Compound, Space group, Method, Remark, Formation energy [eV atom⁻¹]
K2MgCdBi2, P-4m2, PET-OMAD-S (machine-learned potential), -, -0.4
Yb2Ag3RuSi4, C222, DFT (PBEsol), -, -0.5
Ga2Al3P2As3, R3m, DFT (PBEsol), -, -0.4
V6RuCo, Pm-3, HSE06 hybrid DFT, -, -0.2
BaSrCaFeS6, F-43m, r2SCAN+rVV10, doubtful: it includes the strain energy of another functional's geometry, -1.4
Cu2CdGeS2Se2, Fmm2, r2SCAN meta-GGA, -, -0.5
Sn3TeSe5, R3, rev-vdW-DF2, doubtful: it includes the strain energy of another functional's geometry, -0.3
Mn2RuC6As6, P-31m, r2SCAN meta-GGA, -, 1.1